Fe3NiB4 in Pm, +2.4% biaxial strain in the (010) plane; PET-OMat-S (machine-learned potential); E_strained − E_unstrained: 11.03 meV per atom; mean in-plane stress σ_∥ (positive = tensile): 8.944 GPa
ScLuAl2O6 in P2_1/c, monoclinic, under 6 GPa; PET-MAD-S 1.6 (machine-learned potential); cell volume per atom: 10.6 Å^3/atom